Simulation summary

According to SCAN, Mo2ZnC [P-6m2, hexagonal] has a formation energy of 0.08 eV/atom.
At the vdW-DF3-opt1 level, InGaAlP2As [Cm] (remark: doubtful: it includes the strain energy of another functional's geometry) shows a formation energy of -0.37 eV/atom.
According to BEEF-vdW, SnGe12Si3 [P3m1, trigonal] has a formation energy of 0.05 eV/atom.
At the PET-OMat-S (machine-learned potential) level, ScPdAs [Pnma, orthorhombic] shows a formation energy of -1.11 eV/atom.
At the PET-OMat-S (machine-learned potential) level, CaPdP [P6_3/mmc, hexagonal] shows a formation energy of -1.01 eV/atom.
At the r²SCAN level, BaSrCd4In2Ga2 [Amm2, orthorhombic] shows a formation energy of -0.41 eV/atom.
According to HSE, Ba2YTaO6 [C2/m, monoclinic] has a formation energy of -3.34 eV/atom.
According to MACE-MPA-0 (machine-learned potential), SrGa2O4 [Pnma] has a formation energy of -2.25 eV/atom.
At the optB86b-vdW level, ZrTaRu2 [P4/mmm, tetragonal] shows a formation energy of -0.47 eV/atom.
According to PET-MAD-S 1.6 (machine-learned potential), Ti2NbAu [P4/mmm, tetragonal] has a formation energy of -0.28 eV/atom.
According to GGA-PBEsol, Mo3Si4C7 [R3m, rhombohedral] has a formation energy of 0.15 eV/atom.
At the rev-vdW-DF2 level, ZrNbSe2Te2 [P2/m, monoclinic] shows a formation energy of -0.93 eV/atom.
According to PET-OMAD-S (machine-learned potential), Y4CS3 [I4/mmm, tetragonal] has a formation energy of -1.76 eV/atom.
According to SCAN+rVV10, Ta3Se2 [I4/mmm, tetragonal] has a formation energy of -0.52 eV/atom.
According to rVV10, Sn2Hg2SeTe3 [R3m] has a formation energy of -0.18 eV/atom.
According to GGA-PBEsol, Zr3SnO [Pm-3m, cubic] has a formation energy of -1.32 eV/atom.